Simulation summary

| Compound | Space group | Theory | Result |
|---|---|---|---|
| CaNiRuB2 | I-4m2 | r2SCAN meta-GGA | density 5.36 g cm⁻³; signed distance to the hull of all other phases (positive above) -38 meV per atom; cohesive energy per atom 5.54 eV/atom; electronic density of states at the Fermi level N(E_F) 0.14 per eV per atom |
| ordered ScSe0.75S0.25 | Cmmm | DFT (PBEsol) | density 4.90 g cm⁻³; signed distance to the hull of all other phases (positive above) 43 meV per atom; electronic density of states at the Fermi level N(E_F) 0.50 per eV per atom |
| Sn2Te3 | Pnma | r2SCAN meta-GGA | density 6.01 g cm⁻³; signed distance to the hull of all other phases (positive above) 38 meV per atom; cohesive energy per atom 2.85 eV/atom; electronic density of states at the Fermi level N(E_F) 0.09 per eV per atom |
| TaCo5 | Cmmm | r²SCAN+rVV10 | density 11.41 g cm⁻³; signed distance to the hull of all other phases (positive above) 57 meV per atom; cohesive energy per atom 5.56 eV/atom; electronic density of states at the Fermi level N(E_F) 0.58 per eV per atom |
| ordered AlSe0.75S0.25 | P63mc | r²SCAN+rVV10 | density 3.23 g cm⁻³; signed distance to the hull of all other phases (positive above) 27 meV per atom; cohesive energy per atom 4.13 eV/atom |
| PrNiAs | P63/mmc | r2SCAN meta-GGA | density 7.60 g cm⁻³; signed distance to the hull of all other phases (positive above) 52 meV per atom; electronic density of states at the Fermi level N(E_F) 0.52 per eV per atom |
| InSb2S3 | P-3m1 | r²SCAN+rVV10 | density 4.96 g cm⁻³; signed distance to the hull of all other phases (positive above) 70 meV per atom; cohesive energy per atom 3.31 eV/atom; electronic density of states at the Fermi level N(E_F) 0.03 per eV per atom |
| AgAl3As2Se2 | P-4m2 | r2SCAN meta-GGA | density 4.34 g cm⁻³; signed distance to the hull of all other phases (positive above) 19 meV per atom; cohesive energy per atom 3.72 eV/atom |
| Na2ZnGe | Cmcm | r²SCAN+rVV10 | density 3.40 g cm⁻³; signed distance to the hull of all other phases (positive above) -39 meV per atom; cohesive energy per atom 2.20 eV/atom; electronic density of states at the Fermi level N(E_F) 0.07 per eV per atom |
| CdSn2As2 | R-3m | r²SCAN+rVV10 | density 6.85 g cm⁻³; signed distance to the hull of all other phases (positive above) 40 meV per atom; cohesive energy per atom 2.98 eV/atom; electronic density of states at the Fermi level N(E_F) 0.26 per eV per atom |
| perovskite ScRhO3 | - | r2SCAN meta-GGA | density 6.27 g cm⁻³; signed distance to the hull of all other phases (positive above) 22 meV per atom; cohesive energy per atom 5.95 eV/atom |
| LiZr2Rh3 | P4/mmm | r2SCAN meta-GGA | density 8.57 g cm⁻³; signed distance to the hull of all other phases (positive above) 33 meV per atom; cohesive energy per atom 5.62 eV/atom; electronic density of states at the Fermi level N(E_F) 0.33 per eV per atom |
| Ti2Re | P-3m1 | r2SCAN meta-GGA | density 10.01 g cm⁻³; signed distance to the hull of all other phases (positive above) 4 meV per atom; cohesive energy per atom 5.98 eV/atom; electronic density of states at the Fermi level N(E_F) 0.85 per eV per atom |
| Ni2MnTi3(PO4)6 | R3 | r²SCAN+U | density 3.38 g cm⁻³; signed distance to the hull of all other phases (positive above) 36 meV per atom |
| ordered In0.5Al0.5N | Pna21 | r2SCAN meta-GGA | density 5.54 g cm⁻³; signed distance to the hull of all other phases (positive above) 14 meV per atom; cohesive energy per atom 4.74 eV/atom |
| NiTaO4 | I41md | r2SCAN meta-GGA | density 7.91 g cm⁻³; signed distance to the hull of all other phases (positive above) 54 meV per atom; cohesive energy per atom 6.16 eV/atom |